Computed values

With r2SCAN, we obtain for tetragonal Pd2Pt6In intermetallic in #136 a formation energy of -0.2 eV per atom.
With r²SCAN+U, we obtain for triclinic nickel manganese oxide (NiMn2O4) in #1 a formation energy of -1.8 eV per atom.
Calculations on cubic cobalt nickel copper silicide (CoNiCuSi) in #216 with r2SCAN yield a net magnetic moment of 0.0 μB per atom.
Calculations on tetragonal Sr2MgPd4Zn3 intermetallic in #115 with r2SCAN yield a nearest neighbours (Pd–Zn) of 2.54 Å, a nearest neighbours (Mg–Pd) of 2.62 Å and a nearest neighbours (Sr–Zn) of 3.29 Å.
Calculations on tetragonal strontium magnesium germanide (SrMg2Ge2) in #139 with r2SCAN yield an elastic constant (C11) of 113 GPa, an elastic constant (C12) of 12.3 GPa, an elastic constant (C13) of 26.8 GPa, an elastic constant (C33) of 101 GPa, an elastic constant (C44) of 38.0 GPa and an elastic constant (C66) of 29.1 GPa.
With r2SCAN, we obtain for tetragonal palladium platinum silicide (PdPt7Si2) in #139 a nearest neighbours (Pt–Si) of 2.42 Å and a nearest neighbours (Pd–Pt) of 2.79 Å.
With r2SCAN, we obtain for cubic cobalt aluminum boride (Co21Al2B6) in #225 a volume of 10 Å³ per atom.
Calculations on tetragonal calcium iron ruthenium arsenide (CaFeRuAs2) in #119 with r2SCAN yield a states at the Fermi level of 0.28 per eV per atom.
With r2SCAN, we obtain for triclinic VO2F in #1 a mean electron effective mass of 11.00 electron masses.
With r2SCAN, we obtain for rhombohedral Sc4AgZn3 intermetallic in #166 an elastic constant (C11) of 158 GPa, an elastic constant (C12) of 52.9 GPa, an elastic constant (C13) of 39.9 GPa, an elastic constant (C33) of 172 GPa, an elastic constant (C44) of 38.8 GPa and an elastic constant (C14) of -19.7 GPa.
With r2SCAN, we obtain for tetragonal Sc12TiIn3 intermetallic in #123 a field gradient Vzz (Ti) of -1.84 ×10²¹ V/m², a field gradient's asymmetry (Ti) of 0.00, a quadrupole coupling size (Ti) of 11.0 MHz and a highest NQR line (Ti) of 2.35 MHz.
Calculations on trigonal barium nickel ruthenium oxide (Ba3NiRu2O9) in #164 with r²SCAN+U yield a quadrupole coupling size (Ru) of 8.48 MHz and a highest NQR line (Ru) of 2.54 MHz.